| compound | symmetry | system | functional | remark | result |
|---|---|---|---|---|---|
| VNb3C2 | P3m1 | under +1.2% shear between [0001] and [11-20] | PET-OMat-S (machine-learned potential) | without LO-TO splitting | highest Γ-point phonon frequency 625 1/cm |
| SnZrBa2O6 | P4/mmm | (001) in-plane biaxial strain of -1.2% | GGA-PBE | - | unit-cell edge length a 4.163 Å; length of lattice vector c 8.416 Å; density ρ 6.611 g/cm3; ⟨d_NN⟩ 2.254 Å; min. Sn–1NN distance 2.081 Å; largest Sn–ligand distance in the first coordination shell 2.086 Å |